aluminum antimonide (AlSb) in R-3m, under 2 GPa by PBEsol+D3(BJ) => density of states within about 0.2 eV of the Fermi level 0.497 states/eV per atom, mean Fermi velocity 14.34 10⁵ m/s
Cu3Ag3Sn2 in P4mm by PET-OMAD-S (machine-learned potential) => elastic constant C11 103.9 GPa, elastic constant C12 104.0 GPa, elastic constant C13 91.19 GPa, elastic constant C33 117.0 GPa, elastic constant C44 33.84 GPa